compound & space group & method & net magnetization [μB/atom] \\
\hline
F6 Pb1 Pt1 & R$\bar{3}$ & r2SCAN+rVV10 & 0.00 \\